Computed values

Pd2AuNiSn4 (P-3m1) | MACE-MPA-0 (machine-learned potential) | lowest zone-center optical phonon frequency (negative if imaginary) 57.29 cm-1
IrNb4Ti5 (P4/mmm, No. 123) | r²SCAN | lowest zone-center optical phonon frequency (negative if imaginary) 42.08 cm-1
MoW4Nb (C2/m, No. 12) | MACE-MPA-0 (machine-learned potential) | lowest zone-center optical phonon frequency (negative if imaginary) 147.0 cm-1
MoPtSe2Te2 (P-3m1) | rVV10 | lowest zone-center optical phonon frequency (negative if imaginary) 25.79 cm-1